Computed values

the orthorhombic Nb5Ge(010) surface (space group Cmmm) (13.5 Å film) was studied in vdW-DF3-opt1, where its DOS near EF (about ±0.2 eV) equals 1.142 states/eV per atom.
the orthorhombic Ga5AuTi6(001) surface (space group Immm) (17.7 Å film) was studied in DFT (r2SCAN), where its work function equals 4.15 eV.